Calculated properties

At the r2SCAN+rVV10 level, layered hexagonal (held flat) Al0.75Sc0.25N with Ca on 4.17% of the cation sites and Si on 4.17% of the cation sites (stress-free, one quasi-random Al32Sc12Si2Ca2N48 cell) shows an effective coordination number of Ca of 4.9, a mean bond length of Ca of 2.239 Å, an effective coordination number of N of 4.4 and a mean bond length of N of 1.995 Å.